Calculated properties

crystal & symmetry & case & expt. & functional & remark & result \\
\hline
ordered W0.5Mo0.5S2 & - & atomically thin sheet & - & PBEsol & - & calculated direct band gap 1.819 eV \\
Nb5Ge3 & #140 & under biaxial strain of -2% in the (001) plane & unstrained Nb5Ge3 (W5Si3 type, I4/mcm): a = 10.14, c = 5.15 Å, density = 8.55 g/cm³ (X-ray density) & r²SCAN & - & lattice constant a 6.549 angstrom; lattice parameter c 12.22 angstrom; ρ 8.646 g/cm³; nearest-neighbor distance averaged over all atoms 2.605 angstrom; shortest Nb–X distance (X in the first shell) 2.552 angstrom; longest Nb bond length in the first coordination shell 3.197 angstrom \\
CoAgCaF6 & #163 & - & - & r²SCAN & - & largest atomic spin magnetic moment 3.150 μ_B \\
Al4N3P & P3m1 & - & - & PBEsol & - & lowest ω_opt(Γ) (< 0 if imaginary) 97.92 cm^-1 \\
Mo2W2S7Se & - & atomically thin sheet, biaxially strained in plane by +0.5% & - & GFN1-xTB (tight binding) & - & hole effective mass (harmonic mean over directions) 1.188 m_0; E_strained − E_unstrained 0.575 meV per atom; mean in-plane 2D stress (positive = tensile) 0.592 N/m \\
W3MoO12 & I4mm & +1% uniaxial strain along [110] & - & LDA & - & E_strained − E_unstrained 0.862 meV per atom; applied uniaxial stress (σ > 0 for tension) 2.179 GPa \\
Al7P4As3 & #160 & R3m configuration, 14% heteroatomic pairs & - & PBE & - & heat of formation -0.56 eV per atom \\
ReO3-type AlF3 & - & under biaxial strain of -3% in the (001) plane & - & r²SCAN & doubtful & hole effective mass (harmonic mean over directions) 2.198 m_0 \\
Al2Nb3TiC2 & #164 & +2% biaxial strain in (0001), no Poisson relaxation & - & PET-OMAD-S (machine-learned potential) & - & E_strained − E_unstrained 11.95 meV per atom; average in-plane stress (tensile positive) 6.465 GPa \\
ordered W0.5Mo0.5 & #65 & - & - & LAK & - & DOS near EF (about ±0.2 eV) 0.437 states/eV per atom; ⟨vF⟩ 7.993 10⁵ m/s \\
Cd3ZnS3Se & Pm & +1.5% uniaxial strain along [010] & - & r²SCAN & - & lattice constant a 6.697 angstrom; unit cell dimension b 4.181 angstrom; lattice parameter c 7.094 angstrom; ρ 4.830 g/cm³; nearest-neighbor distance averaged over all atoms 2.458 angstrom; shortest Cd–X distance (X in the first shell) 2.536 angstrom \\
ordered CuSe0.5Te0.5 & #187 & uniaxial strain ε = +0.8% along [0001] & - & LDA & - & DOS near EF (about ±0.2 eV) 0.543 states/eV per atom; ⟨vF⟩ 6.828 10⁵ m/s \\
FeTi3Mg2C & #227 & - & - & PBE & - & largest atomic spin magnetic moment 2.150 μ_B \\
PtRuCs4F12 & #164 & - & - & PBE & - & atomic volume 20.3 Å^3/atom \\
CdSeMoO6 & - & atomically thin sheet & - & PBEsol & - & effective mass of electrons 2.03 m_0 \\
ordered GaTe0.75Se0.25 & #164 & P-3m1 configuration, 0% heteroatomic pairs & - & r²SCAN+D3(BJ) & - & energy relative to the P3m1 ordering 0.044 meV per atom \\
Na4VSiF12 & R-3m & - & - & optB86b-vdW & - & largest atomic spin magnetic moment 0.947 μ_B \\
Sn2NiCu2Ag3 & #25 & under biaxial strain of -1% in the (010) plane & - & PBEsol & - & atomic volume 15.7 Å^3/atom \\
InBP2 & P-4m2 & - & - & PBE & - & bulk modulus K 93 GPa \\
A7 Sb & - & - & - & PBE & - & lowest ω_opt(Γ) (< 0 if imaginary) 104.4 cm^-1 \\
CoPtOSe & #160 & - & - & PET-OMAD-S (machine-learned potential) & - & atomic volume 13.3 Å^3/atom \\
BN & - & atomically thin sheet & - & HSE06 & - & calculated direct band gap 6.122 eV \\
HfZr3O8 & P1 & - & - & mBJ & - & calculated electronic band gap 4.71 eV \\
NbTa3N4O4 & #8 & under biaxial strain of -1% in the (100) plane & - & PBE & - & hole effective mass (harmonic mean over directions) 1.176 m_0; E_strained − E_unstrained 2.930 meV per atom; average in-plane stress (tensile positive) -3.260 GPa \\